{"compound": "Rb₂PdH₆", "space_group": "Fm-3m, #225", "system": "-1.6% uniaxial deformation along [110]", "method": "rSCAN", "computed direct gap Eg,dir [eV]": 3.752}
{"compound": "Al₃BP₃As", "space_group": "Pmm2, #25", "system": "(001)-plane biaxial strain: +1.5%, cell clamped out of plane", "method": "GGA-PBEsol", "lowest optical phonon frequency at Γ (imaginary shown as negative) [cm⁻¹]": 92.17}
{"compound": "ScRhNiGa", "space_group": "F-43m, #216", "method": "LAK", "V/N [Å^3/atom]": 14.9}
{"compound": "FeCo₂AlC", "space_group": "P4/mmm, #123", "method": "r2SCAN meta-GGA", "remark": "without LO-TO splitting", "highest optical phonon frequency at Γ [cm⁻¹]": 704}